{"formula": "InHCl2", "sg": "P21/m", "xc": "rev-vdW-DF2", "calculated density [g/cc]": 2.954, "mean nearest-neighbour distance [Å]": 1.947, "cell length b [Å]": 4.607, "c [Å]": 10.68, "conventional-cell β [°]": 99.96, "mean distance between the indium site and the 9 closest atoms [Å]": 3.272}
{"formula": "Ti3Sn", "sg": "Pm-3m, cubic", "case": "(001) plane strained biaxially by -0.8%", "xc": "r2SCAN meta-GGA", "calculated density [g/cc]": 6.102, "mean nearest-neighbour distance [Å]": 2.914, "shortest Ti–X distance (X in the first shell) [Å]": 2.914, "longest Ti–X distance (X = first-shell neighbor) [Å]": 2.943, "out-of-plane strain normal to (001) [%]": 1.173, "lab value": "unstrained Ti3Sn (P63/mmc): density = 6 g/cm³"}
{"formula": "rock-salt TlCl", "sg": "Fm-3m", "case": "+2% biaxial strain in the (110) plane", "xc": "DFT (PBEsol)", "calculated density [g/cc]": 6.169, "mean nearest-neighbour distance [Å]": 3.163, "shortest Tl–X distance (X in the first shell) [Å]": 3.163, "longest Tl–X distance (X = first-shell neighbor) [Å]": 3.228, "out-of-plane strain normal to (110) [%]": -2.142, "lab value": "unstrained TlCl (NaCl structure, Fm-3m): density = 6.37 g/cm³"}
{"formula": "C22H24O4", "sg": "P-1, triclinic", "xc": "r2SCAN+D3(BJ)", "calculated density [g/cc]": 1.292, "mean nearest-neighbour distance [Å]": 1.173, "lattice parameter a [Å]": 5.900, "cell length b [Å]": 10.20, "c [Å]": 15.15, "mean distance between the oxygen site and the 2 closest atoms [Å]": 1.379}
{"formula": "YLi2Ga2", "sg": "I4/mmm, tetragonal", "xc": "r2SCAN meta-GGA", "calculated density [g/cc]": 4.380, "mean nearest-neighbour distance [Å]": 2.603, "lattice parameter a [Å]": 4.418, "c [Å]": 9.410, "mean distance between the lithium site and the 5 closest atoms [Å]": 2.473}
{"formula": "Zr3TaPt4Pd8", "sg": "I4/mmm", "xc": "r2SCAN meta-GGA", "calculated density [g/cc]": 13.61, "mean nearest-neighbour distance [Å]": 2.778, "lattice parameter a [Å]": 7.924, "c [Å]": 8.108, "mean distance between the tantalum site and the 12 closest atoms [Å]": 2.798}
{"formula": "Al6P4SbAs", "sg": "C222, orthorhombic", "xc": "r2SCAN meta-GGA", "calculated density [g/cc]": 3.002, "mean nearest-neighbour distance [Å]": 2.414, "lattice parameter a [Å]": 5.627, "cell length b [Å]": 16.86, "c [Å]": 5.626, "mean distance between the aluminum site and the 4 closest atoms [Å]": 2.437}
{"formula": "LiGe2As3", "sg": "Imm2, orthorhombic", "xc": "r2SCAN meta-GGA", "calculated density [g/cc]": 4.534, "mean nearest-neighbour distance [Å]": 2.415, "lattice parameter a [Å]": 3.947, "cell length b [Å]": 11.99, "c [Å]": 5.834, "mean distance between the lithium site and the 4 closest atoms [Å]": 2.492}
{"formula": "Zr4MoGe3", "sg": "I4/mcm, tetragonal", "xc": "r2SCAN meta-GGA", "calculated density [g/cc]": 7.626, "mean nearest-neighbour distance [Å]": 2.732, "lattice parameter a [Å]": 10.56, "c [Å]": 5.306, "mean distance between the zirconium site and the 15 closest atoms [Å]": 3.143}
{"formula": "C7Cl5N", "sg": "Pc, monoclinic", "xc": "HSE06+D3", "calculated density [g/cc]": 1.786, "mean nearest-neighbour distance [Å]": 1.458, "lattice parameter a [Å]": 3.970, "cell length b [Å]": 7.905, "c [Å]": 16.66, "conventional-cell β [°]": 101.6}
{"formula": "SrAuSe2", "sg": "C2/m, monoclinic", "xc": "HSE06 hybrid DFT", "calculated density [g/cc]": 6.539, "mean nearest-neighbour distance [Å]": 2.629, "lattice parameter a [Å]": 8.385, "cell length b [Å]": 12.01, "c [Å]": 4.466, "conventional-cell β [°]": 90.59}
{"formula": "PbSnSe2", "sg": "P-1, triclinic", "xc": "r2SCAN+rVV10", "calculated density [g/cc]": 7.250, "mean nearest-neighbour distance [Å]": 2.771, "lattice parameter a [Å]": 7.623, "cell length b [Å]": 7.721, "c [Å]": 8.622, "mean distance between the selenium site and the 5 closest atoms [Å]": 3.002}